Calculated properties

[r2SCAN+rVV10//rev-vdW-DF2] the reaction SiIOCH(CH3)2* → SiOCH(CH3)2* + I* on Si/Ti-terminated Ti5Si3(0001) (remark: not checked against measurements; run without spin, with rev-vdW-DF2's change with spin added; the program warned about an electronic state): reaction energy relative to isolated adsorbed species, without coadsorbate interactions = -0.84 eV